DFT results

We ran r2SCAN meta-GGA on ordered Ba$_{0.75}$Ca$_{0.25}$Te (Cmmm) (+1% isotropic strain within the (001) plane) and found that its maximum distance from Ca to its first-shell neighbors is 3.374 Å and its out-of-plane strain normal to (001) is -0.718 %.

We ran r2SCAN meta-GGA on BeZn3SeTeS2 (Pmm2) and found that its mean high-frequency relative permittivity is 6.216 and its zero-frequency electronic refractive index (directional average) is 2.493.

When IrPdCuGa (F-43m) (-1% isotropic strain within the (001) plane) is calculated with HSEsol+SOC, the calculated band-gap energy is 0.0 eV.

We ran r2SCAN meta-GGA on ordered Cd$_{0.2}$Zn$_{0.8}$S (R3m) and found that its enthalpy of formation is -0.9 eV per atom.